{"formula": "monoclinic WPt2Ni2 (100) surface", "sg": "C2/m", "case": "9.0 Å thick film", "xc": "HSEsol", "calculated band gap [eV]": 0.00}
{"formula": "Ta4Mo", "sg": "I4/m", "case": "(100) surface, 10.9 Å film", "xc": "DFT-PBEsol", "calculated band gap [eV]": 0.00}
{"formula": "orthorhombic Pb2CdS3", "sg": "Immm", "xc": "TPSS", "calculated band gap [eV]": 0.70}
{"formula": "ScInS2", "case": "(11-20) film, about 7 Å thick (on the ordered crystal's own axes), with Se for the outermost S", "xc": "DFT-HSE06", "calculated band gap [eV]": 1.75}